| Crystal | Symmetry | Theory | Remark | Enthalpy of mixing ΔH_mix from the P4̄m2 end members Ta₂PdSb₃ and Hf₂PdSb₃ [meV atom⁻¹] |
|---|---|---|---|---|
| HfTaPdSb3 | I212121 | PBEsol | doubtful | 8.751 |